Simulation summary

| crystal | space group | case | method | result | experimental value |
|---|---|---|---|---|---|
| CaCu₂Sb₂ | P3̄m1 | - | DFT (PBEsol) | crystal density 6.145 g cm⁻³; average nearest-neighbor distance 2.670 angstrom; cell length a 4.393 angstrom; c-axis lattice parameter 6.640 angstrom; ⟨d⟩ from the Cu site to its 4 NNs 2.570 angstrom | - |
| NbTiMo₂ | Fm3̄m | - | DFT (PBEsol) | crystal density 8.755 g cm⁻³; average nearest-neighbor distance 2.736 angstrom; cell length a 6.320 angstrom; ⟨d⟩ from the Ti site to its 8 NNs 2.736 angstrom | - |
| Ca₃TlCd₂ | P3̄m1 | - | DFT (PBEsol) | crystal density 5.627 g cm⁻³; average nearest-neighbor distance 3.269 angstrom; cell length a 5.342 angstrom; c-axis lattice parameter 6.561 angstrom; mean bond length at the Tl site for 8-fold coordination 3.274 angstrom; mean bond length at the Cd site for 8-fold coordination 3.275 angstrom | - |
| AgCuAl₂ | Fm3̄m | - | DFT (PBEsol) | crystal density 6.406 g cm⁻³; average nearest-neighbor distance 2.667 angstrom; cell length a 6.159 angstrom; ⟨d⟩ from the Ag site to its 8 NNs 2.667 angstrom | - |
| K₄HI₃ | Pm3̄m | - | DFT (PBEsol) | crystal density 2.759 g cm⁻³; average nearest-neighbor distance 3.434 angstrom; cell length a 6.867 angstrom; mean bond length at the I site for 6-fold coordination 3.434 angstrom; mean bond length at the H site for 6-fold coordination 3.434 angstrom | - |
| InGa₂AlAs₄ | P4̄2m | - | DFT (PBEsol) | crystal density 5.012 g cm⁻³; average nearest-neighbor distance 2.485 angstrom; cell length a 5.767 angstrom; c-axis lattice parameter 5.787 angstrom; ⟨d⟩ from the As site to its 4 NNs 2.501 angstrom | - |
| zinc-blende boron arsenide | - | +1% (001) biaxial strain | DFT (PBEsol) | crystal density 5.137 g cm⁻³; average nearest-neighbor distance 2.080 angstrom; shortest center-to-vertex distance in the B coordination polyhedron 2.080 angstrom; first-shell B bond distance (max.) 2.080 angstrom; relative change in the (001) interplanar spacing -0.528 % | unstrained BAs (F-43m): density = 5.22 g/cm³ |
| B2 CoAl | Pm-3m | - | DFT (PBEsol) | crystal density 6.344 g cm⁻³; average nearest-neighbor distance 2.444 angstrom; cell length a 2.823 angstrom; ⟨d⟩ from the Co site to its 8 NNs 2.444 angstrom | density = 6.07 g/cm³ (pycnometric), a = 2.86 Å (CsCl type) |